Computed values

1. zinc platinum oxide ZnPtO2 (P-4m2, tetragonal), (113) surface: r2SCAN meta-GGA electron work function 5.08 eV
2. stannite copper zinc silicon sulfide (I-42m, tetragonal): HSE06 hybrid DFT calculated min. direct gap 2.53 eV, volumetric mass density 3.96 g/cm^3, E_hull (compound itself excluded from the hull) 8 meV per atom [lab value: Cu2ZnSiS4 (wurtz-stannite, Pmn21): smallest direct gap 3.48 eV (single crystal, E parallel to c, extrapolated to 0 K, piezoreflectance), density 3.968 g/cm³ (300 K, X-ray)]